tetragonal (P42/nmc) HfO2 with Er on 6.25% of the cation sites and compensating vacancies on 1.56% of the O sites, stress-free, one quasi-random Hf30Er2O63 cell by DFT (PBEsol) (remark: the same calculation in r2SCAN+rVV10 missed its lab check) → energy referenced to the polar Pca21 structure 38.4 meV per formula unit
t-phase HfO2 (space group P42/nmc) with 12.5 cation% Ti, stress-free, one quasi-random Hf28Ti4O64 cell by DFT (PBEsol) (remark: the same calculation in r2SCAN+rVV10 missed its lab check; the tetragonal cell is distorted, and is tetragonal only on average) → energy referenced to the polar Pca21 structure 37.6 meV per formula unit
monoclinic (P21/c) Hf0.5Zr0.5O2 with Ti on 6.25% of the cation sites, stress-free, one quasi-random Hf15Zr15Ti2O64 cell by HSE06 on r2SCAN+rVV10 geometries (remark: not checked against measurements) → energy referenced to the polar Pca21 structure -68.9 meV per formula unit
samarium-doped Hf0.5Zr0.5O2, antipolar orthorhombic phase (Pbca), 18.8% of cation sites doped, 4.69% of oxygen sites vacant as compensation, stress-free, one quasi-random Hf13Zr13Sm6O61 cell by r2SCAN+rVV10 (remark: not checked against measurements; the polar phase is strongly distorted; a more distorted form of the stress-free polar phase is lower; the antipolar phase is strongly distorted) → energy referenced to the polar Pca21 structure -21.7 meV per formula unit
Hf0.5Zr0.5O2 + 3.12 at.% Ga + 3.12 at.% Ta (cation basis), orthorhombic Pbca, antipolar, stress-free, one quasi-random Hf15Zr15GaTaO64 cell by HSE06 on r2SCAN+rVV10 geometries (remark: not checked against measurements) → energy referenced to the polar Pca21 structure -4.4 meV per formula unit
monoclinic ZrO2 (P21/c), 6.25% Ge on cation sites, with adjacent dopant planes stacked along the polar phase's c axis, stress-free, Zr30Ge2O64 cell by DFT-LDA (remark: not checked against measurements) → energy referenced to the polar Pca21 structure -36.2 meV per formula unit
strontium-doped HfO2, antipolar orthorhombic phase (Pbca), 3.12% of cation sites doped, 1.56% of oxygen sites vacant as compensation, stress-free, one quasi-random Hf31SrO63 cell by r2SCAN meta-GGA (remark: not checked against measurements) → energy referenced to the polar Pca21 structure -16.7 meV per formula unit
antipolar orthorhombic (Pbca) HfO2 with La on 12.5% of the cation sites and W on 6.25% of the cation sites, stress-free, one quasi-random Hf26La4W2O64 cell by r2SCAN+rVV10 (remark: not checked against measurements) → energy referenced to the polar Pca21 structure -1.8 meV per formula unit
monoclinic (P21/c) Hf0.5Zr0.5O2 with Ni on 6.25% of the cation sites and compensating vacancies on 3.12% of the O sites, stress-free, one quasi-random Hf15Zr15Ni2O62 cell by DFT-LDA (remark: not checked against measurements) → energy referenced to the polar Pca21 structure -42.5 meV per formula unit
lead-doped HfO2, antipolar orthorhombic phase (Pbca), 6.25% of cation sites doped, 3.12% of oxygen sites vacant as compensation, stress-free, one quasi-random Hf30Pb2O62 cell by DFT-LDA (remark: not checked against measurements) → energy referenced to the polar Pca21 structure -19.2 meV per formula unit
antipolar orthorhombic Hf0.5Zr0.5O2 (Pbca) with 6.25 cat.% Al, 6.25 cat.% Y and charge-compensating oxygen vacancies (3.12% of O sites), stress-free, one quasi-random Hf14Zr14Al2Y2O62 cell by DFT-LDA (remark: not checked against measurements) → energy referenced to the polar Pca21 structure -17.5 meV per formula unit
yttrium-doped Hf0.5Zr0.5O2, antipolar orthorhombic phase (Pbca), 12.5% of cation sites doped, 3.12% of oxygen sites vacant as compensation, stress-free, one quasi-random Hf14Zr14Y4O62 cell by r2SCAN meta-GGA (remark: not checked against measurements) → energy referenced to the polar Pca21 structure -0.6 meV per formula unit
tetragonal (P42/nmc) HfO2 with La on 12.5% of the cation sites, Ge on 6.25% of the cation sites and compensating vacancies on 3.12% of the O sites, stress-free, one quasi-random Hf26La4Ge2O62 cell by r2SCAN+rVV10 (remark: this method missed its lab check; the polar phase is strongly distorted; the tetragonal cell is distorted, and is tetragonal only on average) → energy referenced to the polar Pca21 structure -44.3 meV per formula unit
Hf0.75Zr0.25O2 in the monoclinic P21/c structure with 1.56% O-site vacancies, uncompensated, stress-free, one quasi-random Hf24Zr8O63 cell by DFT (PBEsol) (remark: not checked against measurements) → energy referenced to the polar Pca21 structure -52.1 meV per formula unit
P21/c ZrO2 with 18.8% of the cations replaced by Sc, charge-balanced by O vacancies at 4.69% site concentration, stress-free, one quasi-random Zr26Sc6O61 cell by r2SCAN+rVV10 (remark: not checked against measurements; a more distorted form of the stress-free polar phase is lower) → energy referenced to the polar Pca21 structure -51.3 meV per formula unit
t-phase (P42/nmc) Hf0.5Zr0.5O2 with Ge dopants on 3.12% of cation sites and non-charge-compensating vacancies on 1.56% of O sites, stress-free, one quasi-random Zr16Hf15GeO63 cell by HSE06 on r2SCAN+rVV10 geometries (remark: the same calculation in r2SCAN+rVV10 missed its lab check; the tetragonal cell is distorted, and is tetragonal only on average) → energy referenced to the polar Pca21 structure 26.6 meV per formula unit
tetragonal (P42/nmc) Hf0.5Zr0.5O2 with Y on 6.25% of the cation sites, Ti on 3.12% of the cation sites and compensating vacancies on 1.56% of the O sites, stress-free, one quasi-random Zr15Hf14Y2TiO63 cell by HSE06 on r2SCAN+rVV10 geometries (remark: the same calculation in r2SCAN+rVV10 missed its lab check) → energy referenced to the polar Pca21 structure 9.6 meV per formula unit
t-phase ZrO2 (space group P42/nmc) with 9.38 cation% Ce, stress-free, one quasi-random Zr29Ce3O64 cell by HSE06 on r2SCAN+rVV10 geometries (remark: the same calculation in r2SCAN+rVV10 missed its lab check) → energy referenced to the polar Pca21 structure 15.6 meV per formula unit
Pbcn HfO2, stress-free by DFT-LDA (remark: not checked against measurements) → energy referenced to the polar Pca21 structure 123.0 meV per formula unit
Be-doped orthorhombic Pbcn HfO2 with 3.12% of cation sites doped and charge-compensating O vacancies on 1.56% of O sites, stress-free, one quasi-random Hf31BeO63 cell by DFT (PBEsol) (remark: not checked against measurements) → energy referenced to the polar Pca21 structure 60.1 meV per formula unit
monoclinic (P21/c) Hf0.5Zr0.5O2 with Sc on 6.25% of cation sites and F on 3.12% of anion sites, stress-free, one quasi-random Hf15Zr15Sc2O62F2 cell by DFT-LDA (remark: not checked against measurements) → energy referenced to the polar Pca21 structure -42.4 meV per formula unit
antipolar orthorhombic (Pbca) HfO2 with W on 12.5% of the cation sites and compensating vacancies on 6.25% of the cation sites, stress-free, one quasi-random Hf26W4O64 cell by r2SCAN meta-GGA (remark: not checked against measurements) → energy referenced to the polar Pca21 structure 13.5 meV per formula unit
antipolar orthorhombic (Pbca) HfO2 with Sn on 18.8% of the cation sites, stress-free, one quasi-random Hf26Sn6O64 cell by DFT-LDA (remark: not checked against measurements) → energy referenced to the polar Pca21 structure -15.5 meV per formula unit
ZrO2:Y,Ta (12.5 and 12.5 cat%, respectively) in the monoclinic P21/c phase, stress-free, one quasi-random Zr24Y4Ta4O64 cell by HSE06 on r2SCAN+rVV10 geometries (remark: not checked against measurements) → energy referenced to the polar Pca21 structure -42.6 meV per formula unit
Ca-doped orthorhombic Pbcn HfO2 with 3.12% of cation sites doped and charge-compensating O vacancies on 1.56% of O sites, stress-free, one quasi-random Hf31CaO63 cell by DFT (PBEsol) (remark: not checked against measurements) → energy referenced to the polar Pca21 structure 81.2 meV per formula unit
Sn:ZrO2 in the antipolar Pbca phase, 18.8 cation% Sn, stress-free, one quasi-random Zr26Sn6O64 cell by DFT-LDA (remark: not checked against measurements) → energy referenced to the polar Pca21 structure -10.2 meV per formula unit
P21/c Hf0.5Zr0.5O2 with 9.38% of the cations replaced by Mg, charge-balanced by O vacancies at 4.69% site concentration, stress-free, one quasi-random Zr15Hf14Mg3O61 cell by r2SCAN meta-GGA (remark: not checked against measurements) → energy referenced to the polar Pca21 structure -50.1 meV per formula unit
tetragonal (P42/nmc) Hf0.5Zr0.5O2 with Sn on 6.25% of the cation sites, stress-free, one quasi-random Hf15Zr15Sn2O64 cell by r2SCAN+rVV10 (remark: this method missed its lab check) → energy referenced to the polar Pca21 structure 50.3 meV per formula unit
monoclinic P21/c Hf0.5Zr0.5O2 with 6.25% Sc substitution on the cation sublattice and, on the O sublattice, 1.56% charge-compensating plus 1.56% uncompensated vacancies, stress-free, one quasi-random Hf15Zr15Sc2O62 cell by r2SCAN+rVV10 (remark: not checked against measurements) → energy referenced to the polar Pca21 structure -32.3 meV per formula unit
Hf0.5Zr0.5O2 in the monoclinic P21/c phase with cation-site fractions of 6.25% Y and 6.25% Gd and a compensating O-site vacancy fraction of 3.12%, stress-free, one quasi-random Hf14Zr14Y2Gd2O62 cell by DFT-LDA (remark: not checked against measurements) → energy referenced to the polar Pca21 structure -15.1 meV per formula unit
beryllium-doped HfO2, antipolar orthorhombic phase (Pbca), 9.38% of cation sites doped, 4.69% of oxygen sites vacant as compensation, stress-free, one quasi-random Hf29Be3O61 cell by r2SCAN meta-GGA (remark: not checked against measurements; the polar phase is strongly distorted; a more distorted form of the stress-free polar phase is lower) → energy referenced to the polar Pca21 structure -10.5 meV per formula unit
cobalt-doped tetragonal ZrO2 (space group P42/nmc) with Co on 3.12% of its cation sites and compensating vacancies on 1.56% of its O sites, stress-free, one quasi-random Zr31CoO63 cell by DFT-LDA (remark: the same calculation in r2SCAN+rVV10 missed its lab check) → energy referenced to the polar Pca21 structure -1.3 meV per formula unit